{"formula": "HfO₂", "sg": "No. 29", "case": "Ti_Hf, charge +1, spin 1/2, about C1 symmetry, nucleus: O with 2 Hf at 2.13 to 2.26 Å, 1 Ti at 2.14 Å and 1 O at 2.29 Å, with the most spin", "xc": "PBEsol on HSE06 geometries", "remark": "a lower, rearranged state exists; the electron may be partly the host's own", "isotropic ¹⁷O HFCC [MHz]": -32.8, "anisotropic ¹⁷O hyperfine coupling constant b (A∥ = a + 2b) [MHz]": -70.5, "¹⁷O CQ [MHz]": -6.25, "Voronoi atomic spin population ρ [electrons]": 0.463}
{"formula": "a C dangling bond (backed by three Si) with B in place of the C near the interface of Al2O3 on 4H-SiC(0001)", "case": "1.1 Å into the 4H-SiC from interface 2, the C face, (000-1), of 4H-SiC against Al2O3", "xc": "HISS", "remark": "one site in one model; shallow levels aren't counted", "stable charge state q at EF = EV (4H-SiC) [e]": 1, "stable charge q for a Fermi energy at the 4H-SiC conduction-band edge [e]": -2}
{"formula": "non-crystalline InGaZnO₄", "case": "O atom (bonded to 1 In, 1 Ga and 1 Zn; 3.28 Å from the defect) at interstitial H (charge -1; as a hydroxyl; nearest metals Ga at 2.6 Å, Ga at 2.7 Å, In at 2.9 Å, Ga at 3.0 Å and Ga at 3.4 Å)", "xc": "r2SCAN", "remark": "such values missed their lab check; a learned potential made the glass; metals trap two of the electrons, and in HSE06 such forms are almost never as stable as charge +1; includes a lasting rearrangement of the glass", "nuclear quadrupole coupling constant C_Q of ¹⁷O [MHz]": 5.50, "electric field gradient asymmetry parameter": 0.35}
{"formula": "aqueous reaction Si(CH₃)(OH)₂-OSiH₃ + H2O (Si–O cleavage, low-k organosilicate cluster model)", "case": "microsolvated by 6 additional waters, in pure water, direct adduct-free channel, not the lowest channel located", "xc": "PBE0-D3(BJ)/SMD//B3LYP-D4", "remark": "this method missed its lab check", "activation free energy at 25 °C (largest rise from the reactants or any earlier minimum) [kJ/mol]": 98.5}
{"formula": "reaction Ni(CH2CHCH2)(Cp)* → Ni(CH2CHCH)(Cp)* + H* on Ni/Si-terminated NiSi(111) precovered with 1.7 CH2CHCH2 per nm²", "case": "1.16 nm² surface supercell", "xc": "r²SCAN+rVV10//rev-vdW-DF2", "remark": "the same calculation in rev-vdW-DF2 missed its lab check on clean surfaces' barriers; the clean surface was searched harder than the layer; it binds differently on the clean surface", "ΔΔE_TS (covered − clean, each vs. gas phase) [eV]": 0.00}
{"formula": "gas-phase ion-pair formation e⁻ + MoCpMe2 → MoMe2⁺ + Cp⁻ + e⁻", "xc": "CCSD(T)//ωB97X-D3(BJ)", "remark": "not checked against measurements; a ground state's spin is unsure", "0 K thermochemical limit for the reaction [eV]": 9.15}
{"formula": "parallel bilayer of Sb2Te3 sliding from AbCaB CaBcA to AbCaB AbCaB stacking", "case": "stacking listed bottom to top, anions in uppercase", "xc": "optB86b-vdW", "remark": "not checked against measurements", "unit-cell parameter frozen at the single-layer value [Å]": 4.267}
{"formula": "rhombohedral TiBaO₃", "sg": "No. 160", "case": "Pt_Ba", "xc": "r2SCAN", "remark": "this charge state isn't settled", "nearest-neighbour Pt–O distance, charge state +6 [Å]": 1.94, "off-center displacement of Pt (charge state +6) [Å]": 1.02, "nearest-neighbour Pt–O distance, charge state +5 [Å]": 1.96, "off-center displacement of Pt (charge state +5) [Å]": 1.01, "nearest-neighbour Pt–O distance, charge state +2 [Å]": 1.90, "off-center displacement of Pt (charge state +2) [Å]": 0.99}
{"formula": "Mo2C", "sg": "Pbcn", "case": "Mn on Mo's site", "xc": "optB86b-vdW on r²SCAN geometries", "remark": "not checked against measurements", "solution energy of Mn relative to bulk Mn and bulk Mo [eV]": 0.51}
{"formula": "gaseous InMe2(CH2SiMe3)", "case": "name: dimethyl(trimethylsilylmethyl)indium", "xc": "G0W0@ωB97X-D3(BJ)//ωB97X-D3(BJ)", "IE of occupied level 1, numbered from the top with degenerate levels merged [eV]": 8.7}
{"formula": "ZnSe (F-43m) with Cu replacing 3.12% of the Zn atoms (6.9×10²⁰ cm⁻³)", "case": "without spin-orbit coupling, periodic arrangement of neutral dopant atoms, undoped bulk r2SCAN cell dimensions", "xc": "LAK on r²SCAN geometries", "remark": "not checked against measurements; its carriers are neither clearly free nor bound; the valence band edge is ill-defined", "calculated mean energy of the minority-spin Cu d level in the gap (above the valence band edge) [eV]": 0.120, "calculated bottom of the minority-spin Cu d level in the gap (above the valence band edge) [eV]": -0.020, "calculated top of the minority-spin Cu d level in the gap (above the valence band edge) [eV]": 0.260, "filling of the minority-spin Cu d level in the gap [%]": 71, "share on Cu of the minority-spin Cu d level in the gap [%]": 47}
{"formula": "pristine molybdenum (110) substrate", "case": "O atom (bonded to C, and to 2 Mo of the surface) of intact adsorbed COS, surface coverage 0.89 nm⁻²", "xc": "PBEsol ΔSCF on r²SCAN+rVV10 geometries", "remark": "its lab check passed, but had no case like this; partly dissociated, with a bond stretched by over 18%; at best metastable, as a reacted form is lower", "BE(O 1s) relative to the Fermi edge with single-line experimental calibration [eV]": 531.42}
{"formula": "a-GaZnO (Ga:Zn = 5:1)", "case": "Ga atom (bonded to 5 O; to 4 O without the defect; 3.77 Å from the defect) at an O vacancy (charge 0; the missing O was bonded to 2 Ga and 1 Zn; nearest metals Ga at 1.3 Å, Zn at 1.8 Å, Ga at 2.4 Å, Ga at 2.9 Å and Zn at 3.5 Å)", "xc": "LAK on r²SCAN geometries", "remark": "such values missed their lab check; a learned potential made the glass", "⁷¹Ga quadrupole coupling constant (C_Q) [MHz]": 14.3}
{"formula": "Si(001)-2×1 surface without adsorbates", "case": "band of the Si-B stretch of BH2 bonded to Si (one mode per cell) at the reacting site after the step BH3(g) → BH2* + H* (at the two atoms of one dimer (bare Si and bare Si)), 2.4 nm² supercell", "xc": "r²SCAN+rVV10", "remark": "not checked against measurements; the product may have lower forms", "IIR per cell (E ⊥ surface) [km/mol]": 1.2}
{"formula": "gas-phase dissociation of SeH(NiPr₂)⁺ into SeH + rearranged NiPr₂⁺", "xc": "ωB97M-V//ωB97X-D3(BJ)", "remark": "not checked against measurements; the ion is at best metastable", "ΔE_diss(0 K) [eV]": -0.76}
{"formula": "a Si dangling bond (backed by two Si and one O) near the interface of Al2O3 on Si(001)", "case": "0.6 Å into the Si from interface 2, the lower (001) face of Si against Al2O3, total charge 0, reaction: Si• + HF → Si-F + H", "xc": "r²SCAN + transition-state theory with a kT/h prefactor", "remark": "one path at one site in one model; the released atom ends up bonded, not free; an end point may not be fully relaxed; more than one step, with one saddle converged; not checked against measurements", "log10(k_rev/s⁻¹) with zero-point energy correction at 125 °C": -9.3, "log10(k_rev/s⁻¹) with zero-point energy correction at 400 °C": 0.0}
{"formula": "bare W(110)", "case": "band of the skeletal bend at C bonded to two C, N and two W (mixed with the symmetric W-C stretch of C bonded to two C, N and two W; the 3rd highest in wavenumber of 3 such; one mode per cell) at the reacting site after the step aniline → NHPh* + H* (aniline dissociates at a bond to H), 1.1 nm² cell", "xc": "PBEsol", "remark": "such values missed their lab check in r2SCAN+rVV10; the product may have lower forms", "harmonic vibrational frequency [cm-1]": 354}
{"formula": "V_As–2H complex near the Al₂O₃/cation-terminated In₀.₅Ga₀.₅As(001) interface", "case": "2.0 Å beneath interface 1 in In₀.₅Ga₀.₅As, upper cation-terminated (001) In₀.₅Ga₀.₅As–Al₂O₃ interface", "xc": "r2SCAN", "remark": "one site in one model; includes a wider rearrangement of the stack; not checked against measurements", "reaction energy ΔE of passivation by atom exchange with H₂ molecules, for a Fermi level in the middle of the In₀.₅Ga₀.₅As band gap (ΔE < 0 if exothermic) [eV]": 0.07}
{"formula": "single Nb adatom at a close-packed step on the Pt(100) surface", "xc": "r²SCAN+rVV10", "remark": "this method missed its lab check on barriers; the adatom is metastable, as it's lower once it enters or rearranges the surface; the program warned about an electronic state", "upper-terrace diffusion barrier (hopping) [eV]": 1.875, "interlayer hopping barrier Ea, upper step edge → lower terrace [eV]": 2.070, "step-edge (Ehrlich–Schwoebel) barrier for interlayer hopping, descent saddle minus terrace saddle [eV]": 0.549, "step-down diffusion barrier via atomic exchange, relative to the upper-edge site [eV]": 0.211, "saddle-point energy for step descent by exchange relative to the terrace-diffusion saddle point [eV]": -1.310}
{"formula": "gas-phase dissociative ionization e⁻ + LaCl2(OtBu) → LaCl(OtBu)⁺ + Cl + 2 e⁻", "xc": "ωB97M-V//ωB97X-D3(BJ)", "remark": "not checked against measurements", "0 K thermochemical limit for the reaction [eV]": 10.52}
{"formula": "monoclinic ZrO₂", "case": "Y_Zr-Nb_Zr associate, charge state 0", "xc": "r2SCAN", "atoms-in-molecules (AIM) charge of one oxygen atom 0.6 Å from the defect's center [e]": -1.22, "average Bader charge of 2 O atoms 2.4 Å from the defect center [e]": -1.31, "atoms-in-molecules (AIM) charge of one oxygen atom 2.5 Å from the defect's center [e]": -1.31, "atoms-in-molecules (AIM) charge of one zirconium atom 2.8 Å from the defect's center [e]": 2.66, "atoms-in-molecules (AIM) charge of one oxygen atom 2.8 Å from the defect's center [e]": -1.23, "atoms-in-molecules (AIM) charge of one oxygen atom 2.9 Å from the defect's center [e]": -1.34}
{"formula": "c-In₂O₃", "case": "Fᵢ-V_In associate, 6-fold O-coordinated In site, mean distance 2.19 Å, total magnetic moment 1 μB for q = -1 and 0 μB for q = -2", "xc": "HISS", "remark": "one charge is never the lowest (negative U); the same atoms are lower as another defect; it has rearranged away from the named sites; this method missed its lab check", "E(-/2-) - E_VBM [eV]": 1.95, "E_CBM - E(-/2-) [eV]": 1.60}
{"formula": "amorphous In-Zn oxide (In:Zn = 5:1)", "case": "In atom (bonded to 5 O; 3.97 Å from the defect) at an O vacancy holding two H (charge 0; as two H on metals; the missing O was bonded to 3 In; nearest metals In at 1.8 Å, In at 2.3 Å, In at 2.4 Å, In at 3.1 Å and In at 3.3 Å)", "xc": "r2SCAN", "remark": "such values missed their lab check, which had only other elements; a learned potential made the glass", "C_Q(¹¹⁵In) [MHz]": -161, "electric field gradient asymmetry parameter": 0.34}
{"formula": "vacancy on the Ga site near the interface of HfO₂ and GaN (0001)", "case": "6.1 Å into GaN from interface 1, Ga-polarity (0001) face of GaN touching HfO₂, 4 bonds to N", "xc": "HSE06", "remark": "one site in one model; not converged with the cell's size; an unsure charge correction; this method missed its lab check", "disproportionation energy U_eff for 2 D^q → D^(q+1) + D^(q−1), q = -1 [eV]": 0.14, "disproportionation energy U_eff for 2 D^q → D^(q+1) + D^(q−1), q = -2 [eV]": 0.12}